DFT results

alpha-Al₂O₃ in #167, Cu at an interstitial site, charge +2, spin 1/2, about Ci symmetry, nucleus: Al with 6 O at 1.81 to 1.99 Å and 1 Cu at 2.25 Å, 2.25 Å from the atom with the most spin, mean of 2 alike / PBEsol on HSE06 geometries / ²⁷Al nuclear quadrupole coupling constant (NQCC) -2.14 MHz / spin-up minus spin-down electron count in the atom's Voronoi cell -0.003 electrons
AlN, N vacancy defect paired with H at an interstitial site, charge +1, spin 1/2, about C1 symmetry, nucleus: Al with 1 H at 1.76 Å and 3 N at 1.84 to 1.88 Å, 3.37 Å from the atom with the most spin / PBEsol on HSE06 geometries (remark: this charge is never the stable one) / ²⁷Al nuclear quadrupole coupling constant (NQCC) 16.2 MHz / spin-up minus spin-down electron count in the atom's Voronoi cell 0.015 electrons